Calculated properties

compound & symmetry & method & enthalpy of formation [eV/atom] \\
\hline
Nb2MoRh & P4/mmm & r2SCAN meta-GGA & -0.28 \\
BaPdTlPb & Cmc21 & r2SCAN meta-GGA & -0.57 \\
BaAuZn2Al & I4mm & r2SCAN meta-GGA & -0.39 \\
LiSrPdF6 & C2 & r2SCAN meta-GGA & -2.76 \\
BaAu4Al4 & I4/m & r2SCAN meta-GGA & -0.64 \\
Rb2CoMnBr6 & P-1 & r²SCAN+U+rVV10 & -1.38 \\
Sr4CaB3N6 & Im-3m & r2SCAN meta-GGA & -1.24 \\
AgNiSbS3 & P212121 & r2SCAN meta-GGA & -0.30 \\
Na2Pb3ZrS6 & C2/m & r2SCAN meta-GGA & -1.16 \\
Fe3NiPt6 & P21/m & r2SCAN meta-GGA & -0.25 \\
WNiRh & Imm2 & r2SCAN meta-GGA & -0.14 \\
SbAs & P213 & r²SCAN+rVV10 & 0.04 \\
Nb2Co2Ir & P4/mbm & r2SCAN meta-GGA & -0.26 \\
BiMnSn2Se5 & Cmc21 & r²SCAN+rVV10 & -0.46 \\
KFeBP2O8(OH) & P21/c & r²SCAN+U & -2.33 \\
HgUBr6 & P-1 & r²SCAN+U & -1.17 \\